[r2SCAN+U] monoclinic ScVSbO6 (C2/c), temperature: 600 K: a-axis κ_ph within one 100 nm crystallite = 3.1 W/mK, intragranular κ_lat along the b axis (grain size 100 nm) = 2.7 W/mK, lattice thermal conductivity along the c axis within a single 100 nm grain = 2.3 W/mK
[r²SCAN] orthorhombic P4ON6 (Pnnm) (remark: without LO-TO splitting): highest Γ-point phonon frequency = 1440 cm⁻¹
[r2SCAN+rVV10] orthorhombic AlOCl (Pmmn), temperature: 300 K: Λ_median of heat-carrying phonons = 99 nm, median velocity of the phonons responsible for heat conduction = 4.6 km s⁻¹, median lifetime of heat-carrying phonons = 23 ps
[r2SCAN+U+rVV10] hexagonal NiO2 (P63mc), temperature: 600 K: wavenumber below which modes carry 50% of the heat in a polycrystal with 100 nm grains = 202 cm⁻¹, wavenumber below which modes carry 90% of the heat in a polycrystal with 100 nm grains = 391 cm⁻¹
[r²SCAN] SrTaSbO6 (P-31c): formation enthalpy = -2.63 eV per atom
[r²SCAN] hexagonal YNi3AuB (P6/mmm): percent change in lattice parameter a per 1% change in volume = 0.34, percent expansion of the c axis for 1% volume expansion = 0.32
[r2SCAN + SOC] Cu2ZnSiTe2S2 (C2), electrons: maximum power factor divided by relaxation time at 300 K = 5.7 ×10¹⁰ W/(m K² s), maximum power factor divided by relaxation time at 600 K = 22 ×10¹⁰ W/(m K² s), maximum power factor divided by relaxation time at 900 K = 43 ×10¹⁰ W/(m K² s)
[r2SCAN+U] orthorhombic Cr2SnTeO8 (Cmmm) (remark: without LO-TO splitting): highest Γ-point phonon frequency = 777 cm⁻¹
[r²SCAN] Sr2CdUO6 (P21/c) (remark: without LO-TO splitting): highest Γ-point phonon frequency = 718 cm⁻¹
[HSE06 + SOC] trigonal MgZn7O8 (P3m1), n-type carriers: S (300 K, doping 1e+18 cm⁻³) = -325 μV K⁻¹, S (300 K, doping 1e+19 cm⁻³) = -145 μV K⁻¹, S (300 K, doping 1e+20 cm⁻³) = -39 μV K⁻¹
[r²SCAN] orthorhombic Ca2ZnMoN4 (Pmn21): max. EO coefficient r_ij = 1.89 pm/V, largest EO figure of merit n³r = 25.2 pm/V, highest n³r normalized by the relative permittivity in the field direction = 1.95 pm/V
[r2SCAN+rVV10] orthorhombic BaCaMgSbP (Cmc21): excess energy of the non-polar reference phase over the polar crystal = 63.1 meV per atom
[r²SCAN] AgAu2O4 (I41/a): rms vibrational amplitude of silver along a single axis at T = 298 K = 0.092 Å, rms vibrational amplitude of gold along a single axis at T = 298 K = 0.065 Å, rms vibrational amplitude of oxygen along a single axis at T = 298 K = 0.085 Å
[r2SCAN and HSE06] orthorhombic NaGdTiO4 (Pbcm) (remark: has imaginary modes): optical dielectric constant = 3.87, refractive index = 1.97, birefringence Δn = 0.085, reflectance in the transparent region below the gap = 0.106, electronic polarisability = 10.3 Å³ per formula unit, highest infrared-active longitudinal optical mode frequency = 922 cm⁻¹
[r²SCAN] monoclinic BaMg3TiN4 (Cm): maximum longitudinal piezoelectric stress coefficient = 0.33 C/m², effective d_33 along the optimum direction = 2.7 pC/N, highest piezoelectric d constant for shear deformation = 4.2 pC/N, unsigned hydrostatic piezo coefficient d_h = 0.9 pC/N, maximum longitudinal piezoelectric voltage coefficient g_33* = 19.8 mV m/N, square of the maximum thickness-mode electromechanical coupling factor = 0.4 %
[r2SCAN+U and HSE06] rhombohedral AgCoF3 (R-3c): static relative permittivity = 10.1
[HSE06 + SOC] BaGaH5 (P21), electrons: S (600 K, doping 1e+18 cm⁻³) = -598 μV K⁻¹, S (600 K, doping 1e+19 cm⁻³) = -401 μV K⁻¹, S (600 K, doping 1e+20 cm⁻³) = -209 μV K⁻¹, S (600 K, doping 1e+21 cm⁻³) = -58 μV K⁻¹
[r²SCAN] orthorhombic CaTaO2N (Pmc21) (remark: signs depend on the cell's orientation): purely electronic Pockels coefficient r33 = 2.01 pm/V, purely electronic Pockels coefficient r23 = 0.46 pm/V, purely electronic Pockels coefficient r13 = 0.54 pm/V, purely electronic Pockels coefficient r42 = 0.38 pm/V, purely electronic Pockels coefficient r51 = 0.38 pm/V
[r²SCAN] tetragonal BaSr2GaO4F (I4/mcm): static relative permittivity = 14.3
[r2SCAN+rVV10] brushite CaHPO4·2H2O: formation enthalpy = -1.92 eV per atom [lab value: formation enthalpy = -576 kcal/mol for CaHPO4(H2O)2, or -1.921 eV/atom (298 K)]
[r²SCAN] tetragonal Nb3S2 (I4/mmm): bulk resistivity at room temperature = 32.0 μΩ-cm
[r²SCAN] Zn2TeS (Cm) (remark: signs depend on the cell's orientation): purely electronic Pockels coefficient r11 = -2.58 pm/V, purely electronic Pockels coefficient r23 = 1.86 pm/V, purely electronic Pockels coefficient r42 = 1.89 pm/V, purely electronic Pockels coefficient r53 = 1.33 pm/V, purely electronic Pockels coefficient r31 = 1.35 pm/V, purely electronic Pockels coefficient r51 = -1.06 pm/V
[r²SCAN] hexagonal NaNbSe2 (P63/mmc), temperature: 600 K: v_median of heat carriers along the axis of smallest κ = 1.2 km s⁻¹, median lifetime of heat-carrying phonons along the direction of lowest thermal conductivity = 3.5 ps
[r²SCAN] ZrCuGeAs (P4/nmm): √⟨u_c²⟩ of Zr at 298 K = 0.064 Å, rms thermal displacement of Zr atoms normal to the c axis at 298 K = 0.063 Å, √⟨u_c²⟩ of Cu at 298 K = 0.091 Å, rms thermal displacement of Cu atoms normal to the c axis at 298 K = 0.094 Å, √⟨u_c²⟩ of Ge at 298 K = 0.070 Å, rms thermal displacement of Ge atoms normal to the c axis at 298 K = 0.069 Å
[r2SCAN + SOC] CaMg2Sb2 (P-3m1), holes (remark: The undoped crystal's own electrons and holes change the coefficient by 10 μV/K or more up to 10¹⁸ per cm³ at 900 K, and the second set's often at heavier doping and lower temperature too. Those values hang on the gap, and on giving electrons and holes the same relaxation time. r2SCAN usually makes a gap too narrow. HSE06 gives these bands a gap of 1.14 eV): maximum power factor divided by relaxation time at 300 K = 3.6 ×10¹⁰ W/(m K² s), maximum power factor divided by relaxation time at 600 K = 12 ×10¹⁰ W/(m K² s), maximum power factor divided by relaxation time at 900 K = 22 ×10¹⁰ W/(m K² s)
[r2SCAN+rVV10] BiSeBr (Pnma), at 300 K: wavenumber below which vibrational modes carry 50% of the heat current = 24 cm⁻¹, wavenumber below which vibrational modes carry 90% of the heat current = 79 cm⁻¹
[r²SCAN] half-Heusler TiNiSn (remark: signs depend on the cell's orientation): Pockels coefficient r41 = -0.53 pm/V
[r²SCAN] orthorhombic Sr2Fe3O3Se2 (Pbam): formation enthalpy = -1.71 eV per atom
[r2SCAN + SOC] ilmenite-type TlSbO3 (R-3), electrons: S (300 K, doping 1e+18 cm⁻³) = -642 μV K⁻¹, S (300 K, doping 1e+19 cm⁻³) = -444 μV K⁻¹, S (300 K, doping 1e+20 cm⁻³) = -246 μV K⁻¹, S (300 K, doping 1e+21 cm⁻³) = -63 μV K⁻¹
[r2SCAN+rVV10 and HSE06] triclinic C2H12F6N2O6P2U2 (P-1): highest infrared-active longitudinal optical mode frequency = 3411 cm⁻¹
[r²SCAN] monoclinic Mg2Ge2As3P (C2) (remark: signs depend on the cell's orientation): piezoelectric constant e14 = 0.06 C/m², piezoelectric constant e16 = -0.09 C/m², piezoelectric constant e21 = -0.04 C/m², piezoelectric constant e22 = -0.01 C/m², piezoelectric constant e23 = 0.10 C/m², piezoelectric constant e25 = 0.02 C/m²
[HSE] Ba3LuRu2O9 (P63/mmc): optical dielectric constant = 5.74, refractive index = 2.40, birefringence Δn = 0.551, reflectance in the transparent region below the gap = 0.169, electronic polarisability = 31.4 Å³ per formula unit